At the r2SCAN+rVV10 level, Pd₁₆Se₇ (#217) shows an electronic DOS in a window of about ±0.4 eV centered on the Fermi energy of 0.567 states/eV per atom. According to r2SCAN, a (110) film of TiCoNiCu (roughly 8 Å in thickness, outermost Cu sites occupied by Ag) has an electronic DOS in a window of about ±0.2 eV centered on the Fermi energy of 0.598 states/eV per atom, a spin polarization near EF of -31.15 % and a maximum atom-resolved spin moment of 1.247 μ_B. At the optB88-vdW level, a neutral Sc vacancy in ScIn2S4 (Imma) (28-atom cell) shows an electronic DOS in a window of about ±0.4 eV centered on the Fermi energy of 0.195 states/eV per atom. According to r2SCAN, the (101) surface plane of Sr₂Cu (#140) (5.1 Å thick layer) has a vacuum work function of 2.4 eV. At the r2SCAN level, a neutral Sr-on-Pt antisite (4-fold site) in Sr2Pt4Si3 (C2) (36-atom cell, from the pure elements) (remark: doubtful: the cells may differ in a second way, such as a distortion that only some of them made, so their differences needn't come from the stated change) shows a formation energy E_f of 2.4 eV. According to mBEEF, the (010) surface of In2Al3As5 (Cm) (8.3 Å film) has a calculated energy band gap of 1.6 eV. At the r2SCAN level, the neutral V(Mn) defect in Cu2Sb-type manganese aluminum germanide (#129) (pure-element reservoirs, 24-atom supercell) shows a formation energy E_f of 0.9 eV. According to r2SCAN+rVV10, ZrTaNbMoS₈ (#25) has a ΔHf of -1.3 eV atom⁻¹.